First-principles data

compound	space group	system	functional	⁶⁹Ga quadrupole coupling constant [MHz]	η<sub>EFG</sub>	spin density integrated over the atom's Voronoi cell [electrons]	s contribution to the site's PAW-sphere spin magnetisation [electrons]	p-projected spin magnetization within the atom's PAW sphere [electrons]	d contribution to the site's PAW-sphere spin magnetisation [electrons]
wurtzite GaN	P63mc	Ge on Ga's site next to Li on Ga's site, charge 0, spin 1/2, about Cs symmetry, nucleus: Ga with 4 N at 1.93 to 1.96 Å, 1.94 Å from the atom with the most spin, mean of 2 alike	HSE06 hybrid DFT	15.6	0.31	-0.006	-0.005	-0.011	0.008